First-principles data

crystal & space group & system & method & theoretical minimum direct band gap [eV] \\
\hline
GeWO5 & I4mm & - & HSE06@PBE & 4.129 \\
TeSO6 & R-3 & at 3 GPa & HSE06@PBE & 3.076 \\